Simulation summary

When PbNi19O20 (space group P4/nmm) is calculated with r2SCAN+U, the theoretical E_gap is 2.17 eV.
When Ge3I4Br2 (space group Fdd2) is calculated with r2SCAN+rVV10, the V/N is 34.1 Å^3/atom.
When intermetallic TiVAl2 (space group I4/mmm) is calculated with r²SCAN, the maximum magnetic moment on an individual atom is 1.30 Bohr magnetons, the magnetisation μ0M is 0.06 T and the abs((N_↑ − N_↓)/(N_↑ + N_↓)) at EF is 5 %.
When intermetallic Nd3Pt2 (space group R-3) (compare: mixture) is calculated with BEEF-vdW against the same mixture, the formation energy from competing phases (BEEF-vdW) is 4 meV/atom.